Crystal, Symmetry, Theory, Remark, Formation enthalpy [eV/atom], experiment
Mg₂Hg₃SSe₄, "R3m, No. 160", r²SCAN, -, -0.71, -
Pd₄In₃Sn₂Sb, "P3m1, No. 156", r²SCAN, -, -0.43, -
SnZnTe2, P63mc, r2SCAN+rVV10, -, -0.28, -
Mg₂CdZnTe₄, "Cm, No. 8", r²SCAN, -, -0.80, -
Mg2ScO4, I4/mmm, MACE-MPA-0 (machine-learned potential), -, -2.36, -
V₅CuOs₄, "P4/mmm, No. 123", r2SCAN-L, doubtful: it includes the strain energy of another functional's geometry, -0.18, -
InGaPAs, "Pmn2₁, No. 31", r²SCAN, -, -0.42, -
Cs₄CdZnSi₂, "C2/m, No. 12", PBEsol, -, -0.02, -
UAsSe, "I4/mmm, No. 139", LDA, -, -0.86, -
Ta₅Cr₄, "I4/mmm, No. 139", OFR2, doubtful: it includes the strain energy of another functional's geometry, 0.05, -
PbCd₃SeTe₃, "Pmm2, No. 25", PBEsol, -, -0.33, -
magnesium arsenide, "C2/m, No. 12", HSE06, -, -0.73, Mg3As2 (phase not stated): formation enthalpy = -88.8 kcal/mol (298 K)
SnGe₅SeTe₅, "Cm, No. 8", r²SCAN, -, -0.09, -
SrMg₂Sb₂O₈, "P3̄, No. 147", MACE-MPA-0 (machine-learned potential), -, -2.13, -
MoMnCrO₆, "P312, No. 149", PBEsol, not the ground state; doubtful, -1.93, -
RuNi₂Cu₅, "C2/m, No. 12", WC, doubtful: it includes the strain energy of another functional's geometry, 0.14, -